First-principles data

Compound	Case	Method	Remark	Result
bimolecular gas-phase insertion step GeH2 + TaCl5 → Ta(GeH2Cl)Cl4	-	ωB97X-D3(BJ)	the bond is only partly broken in the product	internuclear distance R(Ta-Cl) of the ruptured bond in the reaction product 2.65 Å; MBO of the broken Ta–Cl bond in the product 0.45; Ta–Ge internuclear separation for the product's new bond 2.61 Å; Mayer bond order of the new Ta-Ge bond in the product 0.84; Ge–Cl internuclear separation for the product's new bond 2.26 Å; Mayer bond order of the new Ge-Cl bond in the product 0.74
the transition state of the gas-phase abstraction Ta(CH3)3Cl2 + CH3 → Ta(CH3)3Cl + CH3Cl	doublet path	ωB97X-D3(BJ)	-	breaking Ta–Cl bond length 2.37 Å; MBO(Ta–Cl) for the breaking bond 0.92; r(C–Cl) for the bond being formed 2.10 Å; Mayer bond index for the forming C-Cl bond 0.49
entrance-channel complex of the gas-phase Ta(CH3)3Cl2 + CH3OH → Ta(CH3O)(CH3)3Cl + HCl protolysis	spin-zero state	ωB97X-D3(BJ)	-	Ta–Cl separation for the bond that undergoes scission in the reaction 2.35 Å; Mayer bond order of the reaction's scissile Ta–Cl bond 1.08; H–O separation for the bond that undergoes scission in the reaction 0.96 Å; Mayer bond order of the reaction's scissile H–O bond 0.94; r(Ta–O) for the bond made in the reaction 2.47 Å; bond order (Mayer) of the Ta–O bond formed on going from reactants to products 0.23